Calculated properties

compound	space group	system	theory	min. optical phonon freq. at Γ (imag. as negative) [1/cm]
tetragonal MgTeO<sub>4</sub>	I-4, tetragonal	keeping the MgSeO<sub>4</sub> lattice	HISS	116.0